At the r²SCAN level, a neutral silicon vacancy defect (VSi) (next to 6 Hf and 2 Si) in C49 hafnium disilicide (periodic cell with 30 atoms) shows a density of states within about 0.4 eV of the Fermi level of 0.220 states/eV per atom.